DFT results

## cathodic half-reaction [GeF<sub>2</sub>(OH)<sub>4</sub>]²⁻ + 2 H⁺ + 2 e⁻ → [GeOF<sub>2</sub>]²⁻ + 3 H<sub>2</sub>O in aqueous medium
PBE0-D3(BJ)/SMD//B3LYP-D4 with 12 explicit outer waters results
remark: the method's mean absolute error on like measurements is 0.19 V
standard half-cell reduction potential versus SHE: -0.26 V

## [Ni(HO<sub>2</sub>)(H<sub>2</sub>O<sub>2</sub>)(O<sub>2</sub>)(H<sub>2</sub>O)<sub>3</sub>]/[Ni(HO<sub>2</sub>)<sub>3</sub>(H<sub>2</sub>O)<sub>3</sub>]⁻ redox pair in water, ligand, in any protonation state: peroxide
PBE0-D3(BJ)/SMD//B3LYP-D4 with no outer waters and a literature proton hydration energy results
remark: the same calculation in ωB97M-V/SMD missed its lab check; the method's mean absolute error on like measurements is 0.38 V; a ligand is largely a radical, so the oxidation state is only formal
standard half-cell reduction potential versus SHE: 0.00 V

## the aqueous half-reaction [Cu(C9H6NO)(H2O)3]⁺ + e⁻ ⇌ [Cu(C9H6NO)(H2O)] + 2 H2O, ligand, in any protonation state: 8-hydroxyquinolinate
r2SCAN-D4/SMD//B3LYP-D4 with 12 explicit outer waters results
remark: the method's mean absolute error on like measurements is 0.30 V
standard half-cell reduction potential versus SHE: -0.18 V

## aqueous half-reaction [Cu(NO3)3(H2O)2]⁻ + e⁻ ⇌ [Cu(NO3)3]²⁻ + 2 H2O, ligand, in any protonation state: nitrate
LC-ωPBE-D3(BJ)/SMD//B3LYP-D4 with no outer waters and a literature proton hydration energy results
remark: the same calculation in ωB97M-V/SMD missed its lab check; the method's mean absolute error on like measurements is 0.44 V
standard half-cell reduction potential versus SHE: 0.58 V

## aqueous reduction [WOF(OH)<sub>2</sub>(H<sub>2</sub>O)<sub>2</sub>] + H⁺ + e⁻ → [WF(OH)<sub>3</sub>(H<sub>2</sub>O)<sub>2</sub>]
ωB97M-V/SMD//B3LYP-D4 with no outer waters results
remark: this method missed its lab check; the method's mean absolute error on like measurements is 0.49 V
standard half-cell reduction potential versus SHE: -0.87 V

## 2+/1+ couple [Cu(C<sub>10</sub>H<sub>8</sub>N<sub>2</sub>)(H<sub>2</sub>O)<sub>4</sub>]²⁺/[Cu(C<sub>10</sub>H<sub>8</sub>N<sub>2</sub>)(H<sub>2</sub>O)<sub>2</sub>]⁺ in water, with 2 H<sub>2</sub>O released, ligand, in any protonation state: 2,2′-bipyridine
PBE0-D3(BJ)/SMD//B3LYP-D4 with no outer waters and a literature proton hydration energy results
remark: the same calculation in ωB97M-V/SMD missed its lab check; the method's mean absolute error on like measurements is 0.38 V
standard half-cell reduction potential versus SHE: 0.24 V

## one-electron reduction of aqueous [Co(C<sub>3</sub>H<sub>4</sub>N<sub>2</sub>)(H<sub>2</sub>O)<sub>5</sub>]³⁺ to [Co(C<sub>3</sub>H<sub>4</sub>N<sub>2</sub>)(H<sub>2</sub>O)<sub>5</sub>]²⁺, ligand, in any protonation state: imidazole
PBE0-D3(BJ)/SMD//B3LYP-D4 with no outer waters and a literature proton hydration energy results
remark: the same calculation in ωB97M-V/SMD missed its lab check; the method's mean absolute error on like measurements is 0.38 V; a species may have a lower form
standard half-cell reduction potential versus SHE: 2.52 V